Calculated properties

Sc4HfZr3N8 in R-3m
functional: DFT-r2SCAN
Sc 3d PDOS at E_F (states/eV/Sc atom): 0.29
Hf 5d PDOS at E_F (states/eV/Hf atom): 0.37
Zr 4d PDOS at E_F (states/eV/Zr atom): 0.50
N 2p PDOS at E_F (states/eV/N atom): 0.090

B2BeC2 in Pmmn
functional: DFT-r2SCAN
average Bader charge of Be: 1.68 e
average Bader charge of B: 1.91 e
average Bader charge of C: -2.75 e